We ran GGA-PBEsol on Mg2Ir2Si (#127) and found that its bulk modulus is 146 GPa.
We ran GGA-PBEsol on the (100) surface of Co3Ni8 (C2/m) (7.5 Å film) and found that its computed electronic band gap is 0.00 eV.
When the point defect Cu_Fe in FeB2O4 (#15) (1 in every 4 substituted) is calculated with r²SCAN (remark: not the ground state), the total magnetic moment per cell is 13 μ_B and the largest on-site spin moment is 3.725 μ_B.
When Y3CuGa2Al3 (10-10) (#189) (t_film = 17.9 Å) is calculated with r²SCAN+rVV10, the work function is 3.29 eV.
We ran rVV10 on Ti4P5 (#87) and found that its mean atomic volume is 17.0 Å³ per atom.
We ran GGA-PBEsol on a (001) film of MoCoNi2 (about 8 Å thick ({0001} on the underlying hexagonal axes), with Pt for the outermost Co) and found that its mean distance to the closest neighbouring atom is 2.466 Å, its z_max − z_min of the atomic positions is 6.524 Å and its shortest interatomic distance between a substituted site and the remainder of the film is 2.484 Å.
When Nb2VAu2 (001) (#139) (t_film = 22.8 Å) is calculated with HSE06, the near-Fermi-level density of states (DOS, window half-width ≈ 0.2 eV) is 0.617 states/eV per atom.
We ran HSEsol on Cs2SnPbSe6 (#1) (remark: doubtful) and found that its electron effective mass m* is 0.59 m_0.
When Al substituting for Bi (site 1 of 2) in rhombohedral BaBiO3 (R-3) (1 in 8) is calculated with r²SCAN, the lattice parameter a is 6.078 Å, the lattice parameter c is 14.82 Å, the average nearest-neighbor distance at the 6-coordinate dopant site is 2.003 Å and the volumetric strain based on volume per atom is -4.646 %.
When Sr2Mg6Zn3 (#189) is calculated with HSE12s, the near-Fermi-level density of states (DOS, window half-width ≈ 0.4 eV) is 0.522 states/eV per atom.
When a neutral In-on-Mg antisite (next to 2 In and 10 Mg) in Mg7In (C2/m) (32-atom cell, Mg-rich) is calculated with LDA (remark: doubtful: it includes the strain energy of another functional's geometry), the ΔEf is 0.10 eV.
When the neutral point defect Va_Rb in RbGeF2Cl (#11) (40-atom cell, μi = μi(pure element)) is calculated with PET-OMat-S+D3(BJ) (machine-learned potential), the ΔEf is 3.88 eV.